Task: estimate the rev-vdW-DF2 result for substitutional Br on one Si site 4.2 Å below the Si-terminated TaSi$_2$(10$\bar{1}$2) surface.
Answer: Br height above the topmost atoms of the clean surface -4.14 angstrom, distance of Br from the ideal lattice position 0.04 angstrom, nearest-neighbor Br–Ta distance 2.59 angstrom, nearest-neighbor Br–Si distance 2.78 angstrom, Br Bader charge -0.66 e and Δr$_{max}$ (host atoms) 0.26 angstrom